Computed values

PW6B95-D3(BJ)//ωB97X-D3(BJ) predicts that the gas-phase abstraction SiH(N(CH3)2)3 + O → Si(N(CH3)2)3 + OH has a reaction enthalpy at 298 K of -39.2 kJ/mol.
ωB97M-V//ωB97X-D3(BJ) predicts that the protonolysis reaction RuCl₃I(g) + HI(g) → RuCl₂I₂(g) + HCl(g) (remark: this method missed its lab check on transition metals' reaction enthalpies; a ground state's spin is unsure) has a reaction enthalpy at 298 K of -32.7 kJ/mol, a Gibbs energy of reaction at 100 °C and 1 bar of -31.6 kJ/mol, a Gibbs energy of reaction at 200 °C and 1 bar of -31.1 kJ/mol, a Gibbs energy of reaction at 300 °C and 1 bar of -30.5 kJ/mol and a Gibbs energy of reaction at 400 °C and 1 bar of -29.8 kJ/mol.